Computed values

Compound  Symmetry  Case  Theory  Mean lattice thermal conductivity at 300 K by the Boltzmann equation in a learned potential [W/(m K)]  Lattice thermal conductivity in its best direction at 300 K by the Boltzmann equation in a learned potential [W/(m K)]  Lattice thermal conductivity in its worst direction at 300 K by the Boltzmann equation in a learned potential [W/(m K)]  Ratio of the best direction's lattice thermal conductivity to the worst's at 300 K by the Boltzmann equation in a learned potential  Mean lattice thermal conductivity with one isotope of each element at 300 K by the Boltzmann equation in a learned potential [W/(m K)]  Mean width of the phonons, as a share of their frequency, at 300 K by the Boltzmann equation in a learned potential [%]
MgCo2As2O8  C2/m  temperature: 300  Boltzmann equation in PET-OMat, on a structure that the potential relaxed and DFT didn't  7.85  8.58  7.47  1.15  7.86  1.70